Simulation summary

1. tetragonal As1 Ca1 H1 Mn1 in P4/nmm, (100) surface, thickness t = 3.8 Å: PBEsol work function 3.6 eV